| Compound | Symmetry | Case | Method | Result |
|---|---|---|---|---|
| MgLaNi2Ga2 | P-3m1 | (0001) biaxial strain, ε = +1.6% | vdW-DF-C09 | volume per atom 18.0 A^3/atom |
| NaCuCoTeSe | P3m1 | - | SOGGA | near-Fermi-level density of states (DOS, window half-width ≈ 0.4 eV) 0.852 states/eV per atom; degree of spin polarisation around EF -37.36 %; largest local spin magnetic moment μ_spin 1.663 Bohr magnetons |
| Au2InAsSe4 | I-4 | - | MN15-L | electron band mass 0.26 m0 |
| Cu2HgIn2Se5 | Cm | - | DFT (PBEsol) | volume per atom 25.0 A^3/atom |
| Nb4N3 | Cmmm | - | r2SCAN meta-GGA | near-Fermi-level density of states (DOS, window half-width ≈ 0.2 eV) 0.466 states/eV per atom |
| Ga2B4N3P3 | P3m1 | - | DFT (PBEsol) | formation energy per atom -0.29 eV/atom |
| GdIn4 | P2_1/m | - | DFT (PBEsol) | near-Fermi-level density of states (DOS, window half-width ≈ 0.2 eV) 0.510 states/eV per atom; degree of spin polarisation around EF -22.35 %; GH 22.27 GPa; Hill-averaged Young's modulus 59.05 GPa; largest local spin magnetic moment μ_spin 7.053 Bohr magnetons; ν_VRH 0.326 |
| Ga2AlN2Sb | P6_3mc | at p = 0.5 GPa | rev-vdW-DF2 | volume per atom 16.2 A^3/atom |